Computed values

We ran DFT (PBEsol) on HfS4Ti in Imma and found that its Hill-averaged shear modulus G_H is 31.71 GPa, its Young's modulus E in the Hill approximation is 78.30 GPa, its ω_max(Γ) of the simulation cell is 347.2 cm⁻¹, its isotropic Poisson ratio (VRH) is 0.234, its longitudinal wave speed c_L in a polycrystal is 4.350 km s⁻¹ and its transverse sound velocity v_t of the polycrystalline aggregate is 2.562 km s⁻¹.
When Ag2BaPt3 in P6/mmm is calculated with MACE-MPA-0 (machine-learned potential), the Hill-averaged shear modulus G_H is 42.65 GPa, the Young's modulus E in the Hill approximation is 112.3 GPa, the elastic constant C11 is 157.4 GPa, the elastic constant C12 is 68.24 GPa, the elastic constant C13 is 71.16 GPa and the elastic constant C33 is 186.2 GPa.
When Hf2Nb7 in C2/m is calculated with PET-OMat-S (machine-learned potential), the Hill-averaged shear modulus G_H is 25.30 GPa, the Young's modulus E in the Hill approximation is 71.66 GPa, the ω_max(Γ) of the simulation cell is 177.5 cm⁻¹, the isotropic Poisson ratio (VRH) is 0.416, the longitudinal wave speed c_L in a polycrystal is 4.254 km s⁻¹ and the transverse sound velocity v_t of the polycrystalline aggregate is 1.612 km s⁻¹.
When Al2GaN2P in P21 is calculated with DFT (PBEsol), the Hill-averaged shear modulus G_H is 78.96 GPa, the Young's modulus E in the Hill approximation is 201.1 GPa, the isotropic Poisson ratio (VRH) is 0.273, the empirical-model Hv is 11.92 GPa and the longitudinal wave speed c_L in a polycrystal is 8.160 km s⁻¹.
We ran PET-OMAD-S (machine-learned potential) on Al4IrMo2Ru5 in I4/mmm and found that its Hill-averaged shear modulus G_H is 115.2 GPa, its Young's modulus E in the Hill approximation is 297.4 GPa, its ω_max(Γ) of the simulation cell is 388.2 cm⁻¹, its alloy formation enthalpy from the P4/mmm parent compounds MoIr3Al2 and MoRu3Al2 is -14.72 meV atom⁻¹, its isotropic Poisson ratio (VRH) is 0.291 and its longitudinal wave speed c_L in a polycrystal is 6.197 km s⁻¹.
We ran DFT (PBEsol) on IrSbSe in Pmn21 and found that its Hill-averaged shear modulus G_H is 74.72 GPa, its Young's modulus E in the Hill approximation is 190.4 GPa, its isotropic Poisson ratio (VRH) is 0.274, its longitudinal wave speed c_L in a polycrystal is 4.760 km s⁻¹ and its transverse sound velocity v_t of the polycrystalline aggregate is 2.655 km s⁻¹.
We ran PET-OMat-S (machine-learned potential) on Cu3Ti5 in P-4m2 and found that its Hill-averaged shear modulus G_H is 58.46 GPa, its Young's modulus E in the Hill approximation is 150.8 GPa, its elastic constant C11 is 217.1 GPa, its elastic constant C12 is 70.50 GPa, its elastic constant C13 is 64.87 GPa and its elastic constant C33 is 241.1 GPa.
We ran PET-OMat-S (machine-learned potential) on WRuIr2 in Amm2 and found that its Hill-averaged shear modulus G_H is 192.5 GPa, its Young's modulus E in the Hill approximation is 482.7 GPa, its isotropic Poisson ratio (VRH) is 0.254, its longitudinal wave speed c_L in a polycrystal is 5.528 km s⁻¹, its transverse sound velocity v_t of the polycrystalline aggregate is 3.176 km s⁻¹ and its θ_D from elastic constants is 430.1 K.
When AlNi2W in P63/mmc is calculated with SevenNet-0 (machine-learned potential), the Hill-averaged shear modulus G_H is 43.17 GPa, the Young's modulus E in the Hill approximation is 120.5 GPa, the elastic constant C11 is 247.8 GPa, the elastic constant C12 is 191.0 GPa, the elastic constant C13 is 137.3 GPa and the elastic constant C33 is 311.7 GPa.
When BrCaInO2 in C2/m is calculated with DFT (PBEsol), the Hill-averaged shear modulus G_H is 20.52 GPa, the Young's modulus E in the Hill approximation is 55.26 GPa, the isotropic Poisson ratio (VRH) is 0.347, the longitudinal wave speed c_L in a polycrystal is 4.296 km s⁻¹ and the transverse sound velocity v_t of the polycrystalline aggregate is 2.080 km s⁻¹.
We ran DFT (PBEsol) on Bi2CaMg2N6Zn in P1 and found that its Hill-averaged shear modulus G_H is 41.23 GPa, its Young's modulus E in the Hill approximation is 109.3 GPa, its ω_max(Γ) of the simulation cell is 653.6 cm⁻¹, its alloy formation enthalpy from the P1 parent compounds CaMg3Bi2N6 and CaZn3Bi2N6 is 5.231 meV atom⁻¹, its isotropic Poisson ratio (VRH) is 0.325 and its longitudinal wave speed c_L in a polycrystal is 5.136 km s⁻¹.
When Al3As3GaP in R3m is calculated with PET-OMAD-S (machine-learned potential), the Hill-averaged shear modulus G_H is 37.21 GPa, the Young's modulus E in the Hill approximation is 94.71 GPa, the elastic constant C11 is 126.9 GPa, the elastic constant C12 is 43.99 GPa, the elastic constant C13 is 36.69 GPa and the elastic constant C33 is 136.4 GPa.
When BiI6Na2Tl in R3 is calculated with PET-OMat-S (machine-learned potential), the Hill-averaged shear modulus G_H is 4.26 GPa, the Young's modulus E in the Hill approximation is 11.43 GPa, the elastic constant C11 is 16.98 GPa, the elastic constant C12 is 9.25 GPa, the elastic constant C13 is 9.58 GPa and the elastic constant C33 is 17.60 GPa.
We ran PET-OMat-S (machine-learned potential) on IrNi3Rh5 in P31m and found that its Hill-averaged shear modulus G_H is 126.4 GPa, its Young's modulus E in the Hill approximation is 321.1 GPa, its elastic constant C11 is 431.6 GPa, its elastic constant C12 is 149.5 GPa, its elastic constant C13 is 129.5 GPa and its elastic constant C33 is 417.1 GPa.
When CaCdK2Sb2 in P-4m2 is calculated with DFT (PBEsol), the Hill-averaged shear modulus G_H is 13.16 GPa, the Young's modulus E in the Hill approximation is 33.14 GPa, the elastic constant C11 is 48.30 GPa, the elastic constant C12 is 10.02 GPa and the elastic constant C13 is 13.64 GPa.
When Br2Cl4Cs2S in I4/mmm is calculated with PET-MAD-S 1.6 (machine-learned potential), the Hill-averaged shear modulus G_H is 6.97 GPa, the Young's modulus E in the Hill approximation is 17.32 GPa, the elastic constant C11 is 22.63 GPa, the elastic constant C12 is 4.66 GPa, the elastic constant C13 is 7.99 GPa and the elastic constant C33 is 15.30 GPa.
When PbSiSn2 in C2/m is calculated with MACE-MPA-0 (machine-learned potential), the Hill-averaged shear modulus G_H is 9.20 GPa, the Young's modulus E in the Hill approximation is 25.51 GPa, the ω_max(Γ) of the simulation cell is 290.9 cm⁻¹, the isotropic Poisson ratio (VRH) is 0.386, the longitudinal wave speed c_L in a polycrystal is 2.868 km s⁻¹ and the transverse sound velocity v_t of the polycrystalline aggregate is 1.235 km s⁻¹.
We ran DFT (PBEsol) on As2Ba4BrI in R-3m and found that its Hill-averaged shear modulus G_H is 15.09 GPa, its Young's modulus E in the Hill approximation is 38.23 GPa, its elastic constant C11 is 51.35 GPa, its elastic constant C12 is 16.52 GPa and its elastic constant C13 is 19.07 GPa.
We ran PET-OMat-S (machine-learned potential) on Co7NiTi4 in P2/m and found that its Hill-averaged shear modulus G_H is 91.99 GPa, its Young's modulus E in the Hill approximation is 234.2 GPa, its ω_max(Γ) of the simulation cell is 373.3 cm⁻¹, its isotropic Poisson ratio (VRH) is 0.273, its longitudinal wave speed c_L in a polycrystal is 6.277 km s⁻¹ and its transverse sound velocity v_t of the polycrystalline aggregate is 3.509 km s⁻¹.
We ran DFT (PBEsol) on PbFe2S4 in I4/m and found that its Hill-averaged shear modulus G_H is 11.73 GPa, its Young's modulus E in the Hill approximation is 31.47 GPa, its maximum spin magnetic moment on a single atom is 1.973 μ_B, its isotropic Poisson ratio (VRH) is 0.341, its longitudinal wave speed c_L in a polycrystal is 2.977 km s⁻¹ and its transverse sound velocity v_t of the polycrystalline aggregate is 1.461 km s⁻¹.
When Cd2ClFH4Rb2 in I4/mmm is calculated with PET-MAD-S 1.6 (machine-learned potential), the Hill-averaged shear modulus G_H is 21.05 GPa, the Young's modulus E in the Hill approximation is 53.63 GPa, the elastic constant C11 is 105.9 GPa, the elastic constant C12 is 10.15 GPa, the elastic constant C13 is 16.80 GPa and the elastic constant C33 is 63.60 GPa.
We ran DFT (PBEsol) on Cl3HRb4 in Cmmm and found that its Hill-averaged shear modulus G_H is 8.19 GPa, its Young's modulus E in the Hill approximation is 20.82 GPa, its isotropic Poisson ratio (VRH) is 0.271, its longitudinal wave speed c_L in a polycrystal is 3.052 km s⁻¹ and its transverse sound velocity v_t of the polycrystalline aggregate is 1.711 km s⁻¹.
We ran PET-OMAD-S (machine-learned potential) on monoclinic wolframite NbO4Sc and found that its Hill-averaged shear modulus G_H is 60.74 GPa, its Young's modulus E in the Hill approximation is 162.4 GPa, its isotropic Poisson ratio (VRH) is 0.337, its longitudinal wave speed c_L in a polycrystal is 7.130 km s⁻¹, its transverse sound velocity v_t of the polycrystalline aggregate is 3.538 km s⁻¹ and its θ_D from elastic constants is 523.5 K.
We ran r2SCAN meta-GGA on GaAl3P3As in Pmm2 and found that its Hill-averaged shear modulus G_H is 51.49 GPa, its Young's modulus E in the Hill approximation is 128.9 GPa, its isotropic Poisson ratio (VRH) is 0.252, its empirical-model Hv is 7.775 GPa and its longitudinal wave speed c_L in a polycrystal is 7.019 km s⁻¹.
We ran PET-MAD-S 1.6 (machine-learned potential) on BiCuLi2 in Cmcm and found that its Hill-averaged shear modulus G_H is 16.02 GPa, its Young's modulus E in the Hill approximation is 40.70 GPa, its isotropic Poisson ratio (VRH) is 0.270, its longitudinal wave speed c_L in a polycrystal is 2.922 km s⁻¹, its transverse sound velocity v_t of the polycrystalline aggregate is 1.639 km s⁻¹ and its θ_D from elastic constants is 200.3 K.
We ran Stillinger-Weber (force field) on CdHg2S3 in I-4m2 and found that its Hill-averaged shear modulus G_H is 29.42 GPa, its Young's modulus E in the Hill approximation is 76.85 GPa, its elastic constant C11 is 108.2 GPa, its elastic constant C12 is 38.18 GPa, its elastic constant C13 is 50.85 GPa and its elastic constant C33 is 97.46 GPa.
When AlBa2NbO6 in Fm-3m is calculated with DFT (PBEsol), the Hill-averaged shear modulus G_H is 103.3 GPa, the Young's modulus E in the Hill approximation is 258.6 GPa, the elastic constant C11 is 272.2 GPa, the elastic constant C12 is 124.1 GPa, the elastic constant C44 is 129.1 GPa and the ω_max(Γ) of the simulation cell is 754.7 cm⁻¹.
We ran rVV10 on Hf3PtSe6Te2 in P2/m and found that its Hill-averaged shear modulus G_H is 18.25 GPa, its Young's modulus E in the Hill approximation is 46.14 GPa and its isotropic Poisson ratio (VRH) is 0.264.
When Ca2O3Sr in P-3m1 is calculated with rigid-ion Morse (force field), the Hill-averaged shear modulus G_H is 56.26 GPa, the Young's modulus E in the Hill approximation is 142.8 GPa, the elastic constant C11 is 172.4 GPa, the elastic constant C12 is 58.18 GPa, the elastic constant C13 is 76.84 GPa and the elastic constant C33 is 157.6 GPa.
When HfSnPtSe6 in Cm is calculated with MACE-MPA-0+D3(BJ) (machine-learned potential), the Hill-averaged shear modulus G_H is 18.93 GPa, the Young's modulus E in the Hill approximation is 48.84 GPa and the isotropic Poisson ratio (VRH) is 0.290.
When TiSn3S6Se2 in C2/m is calculated with PET-OMat-S (machine-learned potential), the Hill-averaged shear modulus G_H is 24.78 GPa, the Young's modulus E in the Hill approximation is 60.93 GPa, the isotropic Poisson ratio (VRH) is 0.229, the longitudinal wave speed c_L in a polycrystal is 4.048 km s⁻¹, the transverse sound velocity v_t of the polycrystalline aggregate is 2.399 km s⁻¹ and the θ_D from elastic constants is 273.3 K.
We ran DFT-LDA on AuV in P4/nmm (remark: doubtful) and found that its Hill-averaged shear modulus G_H is 35.67 GPa, its Young's modulus E in the Hill approximation is 101.2 GPa, its elastic constant C11 is 228.2 GPa, its elastic constant C12 is 211.6 GPa, its elastic constant C13 is 184.9 GPa and its elastic constant C33 is 240.3 GPa.